formula, symmetry, method, remark, shortest center-to-vertex distance in the Ge coordination polyhedron [Å], longest Ge bond length in the first coordination shell [Å]
monoclinic Si₂GeO₆, C2, PBEsol, doubtful, 1.757, 1.760
monoclinic GeSiN₂O, Cm, PBEsol, -, 1.763, 1.836
monoclinic Ge₃Si₃N₈, Pm, PBEsol, -, 1.809, 1.868